| compound | system | functional | remark | result |
|---|---|---|---|---|
| amorphous Ca40Cu20Zr40 | - | r2SCAN | a learned potential made the glass; the alloy has partly unmixed | specific electrical resistance at 300 K (Kubo-Greenwood) 175 μΩ-cm |
| amorphous Al25Hf12.5O62.5 | P_Al, averaged over sites | HSE06 | this method missed its lab check; a learned potential made the glass | vertical CTL (-1 → 0) vs. VBM 2.18 eV; vertical charge transition level below the CBM, charge -1 to 0 3.55 eV |